Computed values

Crystal  System  Method  Result
metathesis reaction AlH(CH3)2 + TiCl4 → AlH(CH3)Cl + Ti(CH3)Cl3 in the gas phase  -  ωB97X-D3(BJ)  transition-state entropy at 298 K and 1 bar (relative to the separated reactants, singlet path) -162.9 J/(mol K); zero-point contribution to the transition-state enthalpy (relative to the separated reactants, singlet path) 4.4 kJ/mol
metathesis reaction MoO2I2 + TiCl4 → MoO2ClI + TiCl3I in the gas phase  -  ωB97X-D3(BJ)  transition-state entropy at 298 K and 1 bar (relative to the separated reactants, singlet path, step 2 of 2) -172.6 J/(mol K); zero-point contribution to the transition-state enthalpy (relative to the separated reactants, singlet path, step 2 of 2) 1.4 kJ/mol
gas-phase ligand exchange Rh(C2H4)2(acac) + AlCl3 → Rh(C2H4)2Cl + Al(acac)Cl2  acac: acetylacetonate  ωB97X-D3(BJ)  transition-state entropy at 298 K and 1 bar (relative to the separated reactants, singlet path, step 1 of 2) -175.0 J/(mol K); zero-point contribution to the transition-state enthalpy (relative to the separated reactants, singlet path, step 1 of 2) 0.5 kJ/mol
metathesis reaction Co(CH2CHCH2)(CO)3 + TiCl4 → CoCl(CO)3 + Ti(CH2CHCH2)Cl3 in the gas phase  -  ωB97X-D3(BJ)  transition-state entropy at 298 K and 1 bar (relative to the separated reactants, singlet path, step 1 of 2) -153.7 J/(mol K); zero-point contribution to the transition-state enthalpy (relative to the separated reactants, singlet path, step 1 of 2) -1.9 kJ/mol